Calculated properties

CuAg2Ge2Si3P6 (211) in I-42m / r2SCAN (remark: may be polar) / surface energy 1.03 J/m^2